HSE06-D3(BJ)//r2SCAN+rVV10 run on α-cristobalite SiO2(101) with 4.9 single silanols per nm², reaction O-VOCl2* + NH3 → O-VOCl(NH2)* + HCl (co-reactant's ligand exchange; following O-H* + VOCl3 → O-VOCl2* + HCl; the grafted V is bonded to one O of the surface), 1.63 nm² cell (remark: r2SCAN+rVV10 missed its lab check on barriers) finished: activation barrier relative to the adsorbed state = 1.13 eV, ΔE‡ measured from the infinitely separated reactants = 0.25 eV, reverse activation energy from the adsorbed products = 0.26 eV, effective energy barrier including the desorption step (largest climb from any state to any later state) = 1.38 eV